DFT results

GeSi3O8 (No. 71), +4.5% [010]/[100] shear strain | PBE0@PBE | calculated band gap 6.64 eV
Hf5ZrN6 (No. 10), -0.5% [010] uniaxial strain | PBEsol | calculated band gap 0.00 eV
H (No. 139) | HSE06 | calculated band gap 10.39 eV [experiment: H2 (solid, P63/mmc): band gap = 15.0 eV (solid molecular hydrogen)]
PtCu2 (No. 164) | vdW-DF-cx | calculated band gap 0.00 eV
hcp Sc (P63/mmc), at 1.5 GPa | PBEsol | calculated band gap 0.00 eV [experiment: Sc (P63/mmc) at ambient pressure: band gap = 0 eV (a metal, no gap)]
Nb3Sn (Pm-3m), +1.2% shear strain between [001] and [110] | PBEsol | calculated band gap 0.00 eV [experiment: unstrained Nb3Sn (phase not stated): band gap = 0 eV (a metal, no gap)]
Hf3TiB4 (No. 65), at 6 GPa | PBE | calculated band gap 0.00 eV
Pd2SiO4 (Fd-3m) | MS2 | calculated band gap 0.00 eV
Hf2TiS6 (No. 12), under biaxial strain of +2% in the (001) plane, other dimensions fixed | LDA (remark: doubtful: the gap is so narrow that the bands may be crossed or inverted) | calculated band gap 0.14 eV
HfAgGa2 (No. 123), (001) plane strained biaxially by -1.5% | PBEsol | calculated band gap 0.00 eV
Li2SrSiO4 (No. 152) | PBE | calculated band gap 4.90 eV
CoNi3SiPb3 (Pm), on the lattice of CoNi3SiGe3 | LDA | calculated band gap 0.00 eV